- tetragonal Pd$_5$Cu$_4$ [I4/mmm, No. 139], +2% biaxial strain parallel to (100): r2SCAN DOS within ~0.2 eV of E$_F$ 0.689 states/eV per atom, E(ε) − E(0) 8.280 meV atom⁻¹, direction-averaged in-plane stress σ$_{ip}$ (positive for tension) 4.847 GPa
- trigonal HfNbS$_2$Te$_2$ [P3m1, No. 156]: SCAN DOS within ~0.2 eV of E$_F$ 0.584 states/eV per atom
- tetragonal TiCo [P4/mmm, No. 123], in the TiIr lattice: PBEsol DOS within ~0.2 eV of E$_F$ 1.395 states/eV per atom, average electron speed at the Fermi level 2.675 10⁵ m/s, highest spin magnetic moment among all atomic sites 0.000 Bohr magnetons
- monoclinic Ag$_7$Pb$_3$ [C2/m, No. 12], 7.5 GPa: PBEsol DOS within ~0.2 eV of E$_F$ 0.290 states/eV per atom
- tetragonal TiMo$_2$SiN$_2$ [P4mm, No. 99]: LAK DOS within ~0.2 eV of E$_F$ 0.825 states/eV per atom
- monoclinic Ag$_4$CaBi$_2$ [C2/m, No. 12]: r2SCAN DOS within ~0.2 eV of E$_F$ 0.153 states/eV per atom
- MgScAl6 [P4/mmm]: rev-vdW-DF2 DOS within ~0.2 eV of E$_F$ 0.415 states/eV per atom
- Rb2LiNiF6 [Fm-3m]: TASK DOS within ~0.2 eV of E$_F$ 0.468 states/eV per atom, degree of spin polarisation around E$_F$ 100 %, highest spin magnetic moment among all atomic sites 0.959 Bohr magnetons
- orthorhombic Zr$_2$B$_3$ [Cmcm, No. 63]: vdW-DF3-opt1 DOS within ~0.2 eV of E$_F$ 0.394 states/eV per atom
- Ta2Co [I4/mcm], +0.8% uniaxial strain along [001]: r2SCAN (remark: doubtful: the average over energy may be far from the value at the Fermi level itself, and can even change the other way) DOS within ~0.2 eV of E$_F$ 0.846 states/eV per atom
- MoAg4 [I4/mmm]: TM DOS within ~0.2 eV of E$_F$ 0.435 states/eV per atom
- trigonal Sn$_2$ZrS$_4$Te$_2$ [P$\bar{3}$m1, No. 164], 8 GPa: OFR2 DOS within ~0.2 eV of E$_F$ 0.314 states/eV per atom
- hexagonal PbRhO$_3$ [P6$_3$/mmc, No. 194], in the BaRhO$_3$ lattice: PBEsol DOS within ~0.2 eV of E$_F$ 0.545 states/eV per atom
- cubic cobalt mononitride (CoN) [Fm$\bar{3}$m, No. 225]: MS-PBEl DOS within ~0.2 eV of E$_F$ 0.496 states/eV per atom, average electron speed at the Fermi level 3.116 10⁵ m/s, highest spin magnetic moment among all atomic sites 0.000 Bohr magnetons, energy relative to zinc blende 67.38 meV atom⁻¹
- NbSi3C4 [R3m]: GFN1-xTB (tight binding) DOS within ~0.2 eV of E$_F$ 0.587 states/eV per atom
- hexagonal UAgSn [P6$_3$/mmc, No. 194]: SCAN+rVV10 DOS within ~0.2 eV of E$_F$ 1.063 states/eV per atom, degree of spin polarisation around E$_F$ 47.34 %, highest spin magnetic moment among all atomic sites 2.996 Bohr magnetons
- cubic Ni$_7$Ag [Fm$\bar{3}$m, No. 225]: r2SCAN+rVV10 DOS within ~0.2 eV of E$_F$ 1.164 states/eV per atom, degree of spin polarisation around E$_F$ -78.51 %, highest spin magnetic moment among all atomic sites 0.820 Bohr magnetons
- WHfS2Se2 [P3m1]: LDA DOS within ~0.2 eV of E$_F$ 0.282 states/eV per atom
- TiIr [P4/mmm], -0.8% uniaxial strain along [110]: HSEsol DOS within ~0.2 eV of E$_F$ 0.586 states/eV per atom, average electron speed at the Fermi level 5.866 10⁵ m/s, E(ε) − E(0) 0.656 meV atom⁻¹, tension-positive uniaxial stress -1.700 GPa
- tetragonal Mg$_2$Hf$_2$Ti [I4/mmm, No. 139]: AM05 DOS within ~0.2 eV of E$_F$ 0.726 states/eV per atom
- rhombohedral niobium disulphide (NbS$_2$) [R$\bar{3}$m, No. 166], -3% strain along the [11$\bar{2}$0] axis, no transverse cell relaxation: r2SCAN+D3(BJ) DOS within ~0.2 eV of E$_F$ 0.549 states/eV per atom, average electron speed at the Fermi level 4.749 10⁵ m/s, E(ε) − E(0) 8.932 meV atom⁻¹, tension-positive uniaxial stress -5.133 GPa
- Rh5TlAl4 [P4/mmm], +3.6% shear strain between [100] and [001]: HSE03 DOS within ~0.2 eV of E$_F$ 0.222 states/eV per atom, E(ε) − E(0) 2.981 meV atom⁻¹, shear stress 1.873 GPa
- monoclinic Zn$_2$GeAs$_3$ [Cm, No. 8]: PBEsol (remark: doubtful: it relaxed to a cell whose proportions differ from the given one's by over 8%) DOS within ~0.2 eV of E$_F$ 0.354 states/eV per atom
- cubic VCu$_3$ [Pm$\bar{3}$m, No. 221]: HSE06 DOS within ~0.2 eV of E$_F$ 0.224 states/eV per atom, degree of spin polarisation around E$_F$ -17.84 %, elastic stiffness c11 143.6 GPa, elastic stiffness c12 96.01 GPa, elastic stiffness c44 63.02 GPa, highest spin magnetic moment among all atomic sites 2.769 Bohr magnetons
- D022 Pd$_3$In, -3% biaxial strain parallel to (001): MS-B86bl DOS within ~0.2 eV of E$_F$ 0.570 states/eV per atom, average electron speed at the Fermi level 5.245 10⁵ m/s, E(ε) − E(0) 11.68 meV atom⁻¹, direction-averaged in-plane stress σ$_{ip}$ (positive for tension) -3.692 GPa
- tetragonal Ti$_2$NiLi$_5$ [I4/mmm, No. 139], in the Ti$_2$NiZn$_5$ lattice: LDA DOS within ~0.2 eV of E$_F$ 0.960 states/eV per atom
- Mg2Ni2Si3 [C2/m], -2% uniaxial strain along [100]: PBEsol DOS within ~0.2 eV of E$_F$ 0.295 states/eV per atom, E(ε) − E(0) 3.326 meV atom⁻¹, tension-positive uniaxial stress -3.840 GPa
- hexagonal Ta$_6$FeAlGa [P$\bar{6}$, No. 174], [0001] axis strained uniaxially by +1%: optB86b-vdW DOS within ~0.2 eV of E$_F$ 0.593 states/eV per atom
- beta-molybdenum digermanide, +1.6% strain along the [110] axis, no transverse cell relaxation: rSCAN DOS within ~0.2 eV of E$_F$ 0.158 states/eV per atom, average electron speed at the Fermi level 4.046 10⁵ m/s
- tetragonal CaCrRh$_2$ [P4/mmm, No. 123], 6 GPa: PBEsol+SOC DOS within ~0.2 eV of E$_F$ 0.791 states/eV per atom, highest spin magnetic moment among all atomic sites 1.815 Bohr magnetons, maximum absolute local orbital moment 0.026 Bohr magnetons
- cubic Co$_3$Si [Fm$\bar{3}$m, No. 225]: HSE06 DOS within ~0.2 eV of E$_F$ 0.366 states/eV per atom, degree of spin polarisation around E$_F$ -32.93 %, highest spin magnetic moment among all atomic sites 1.978 Bohr magnetons
- FeAlGe [I4mm]: PBEsol DOS within ~0.2 eV of E$_F$ 0.282 states/eV per atom, average electron speed at the Fermi level 4.202 10⁵ m/s, degree of spin polarisation around E$_F$ 51.02 %, Hill shear modulus 85.17 GPa, VRH-averaged elastic modulus E 215.4 GPa, elastic stiffness c11 215.4 GPa